Simulation summary

HfSiO4 [I41/amd], B on Si's site next to Y on Hf's site, charge 0, Cs symmetry | r²SCAN | interatomic distance d_B–O from the defect B, averaged over 2 adjacent O atoms: 1.378 Å | total magnetic moment (spin contribution): 0 μB